Simulation summary

Compound & Space group & Case & Method & Result \\
\hline
Ni₃Pd₄ & R-3m, rhombohedral & biaxial ε_∥ = +1%, (0001) plane & MACE-MPA-0 (machine-learned potential) & energy difference ΔE with respect to the unstrained lattice 2.515 meV per atom; ⟨σ_∥⟩ (tension positive) 2.859 GPa \\
Ni3Cu & I4/mmm & +3% uniaxial strain along [110], other dimensions held & MEAM (force field) & energy difference ΔE with respect to the unstrained lattice 8.677 meV per atom; uniaxial stress σ (positive in tension) 7.885 GPa \\